Calculated properties

In$_5$P$_4$As(100) slab (#44), 4.2 Å film by SevenNet-0 (machine-learned potential) => surface formation energy 0.4 J/m²